Crystal	Space group	Functional	Result
CuZr4Se4S4	F-43m	r2SCAN meta-GGA	density 4.93 g/cm³; energy above competing phases 12 meV/atom; cohesive energy 5.28 eV/atom; states at Fermi level 0.27 per eV per atom
orthorhombic scandium nickel boride ScNiB2	Pnma, No. 62	r2SCAN meta-GGA	density 5.06 g/cm³; energy above competing phases 94 meV/atom; cohesive energy 5.88 eV/atom; states at Fermi level 0.44 per eV per atom
hexagonal yttrium heptatantalate (YTa7O19)	P-6c2, No. 188	r2SCAN meta-GGA	density 8.29 g/cm³; energy above competing phases -4 meV/atom; cohesive energy 7.41 eV/atom
Mn4Sb3Te	P-6m2	r2SCAN meta-GGA	density 6.56 g/cm³; energy above competing phases 49 meV/atom; cohesive energy 3.13 eV/atom; states at Fermi level 0.37 per eV per atom
Ru3Os2ZnSi4	P4/mmm	r2SCAN meta-GGA	density 11.27 g/cm³; energy above competing phases 54 meV/atom; cohesive energy 5.96 eV/atom; states at Fermi level 0.37 per eV per atom
cubic lead platinum selenide PbPtSe	P213, No. 198	r2SCAN meta-GGA	density 12.00 g/cm³; energy above competing phases 22 meV/atom; cohesive energy 4.12 eV/atom
Mn6FeCo5	Immm	r2SCAN meta-GGA	density 7.94 g/cm³; energy above competing phases 132 meV/atom; cohesive energy 4.06 eV/atom; states at Fermi level 0.56 per eV per atom
tetragonal lanthanum tantalum nitride La4TaN5	I4, No. 79	r2SCAN meta-GGA	density 7.97 g/cm³; energy above competing phases 29 meV/atom; cohesive energy 6.25 eV/atom; states at Fermi level 0.32 per eV per atom